Calculated properties

compound	space group	theory	total energy with respect to the I422 configuration with 100% unlike-atom pairs [meV per atom]
CsKTl2Se4 (cesium potassium thallium selenide)	#79	DFT (PBEsol)	-2.570